First-principles data

formula & system & functional & remark & result \\
\hline
amorphous GaZnO_x (Ga/Zn = 1/2) & Zn atom (bonded to 4 O; 2.70 Å from the defect) at an O vacancy (charge 0; the missing O was bonded to 2 Ga and 1 Zn; nearest metals Ga at 1.5 Å, Ga at 1.6 Å, Zn at 2.0 Å, Zn at 2.7 Å and Zn at 3.6 Å) & HSE06 on r2SCAN geometries & such values missed their lab check; a learned potential made the glass & quadrupole coupling C_Q of ⁶⁷Zn 21.6 MHz \\
bare Ir(111) & reacted SF4 (split into F3S (on Ir) and F (on Ir)), coverage 0.98 per nm² & r2SCAN on r2SCAN+rVV10 geometries & other products may be lower & work function with the adsorbate 6.34 eV \\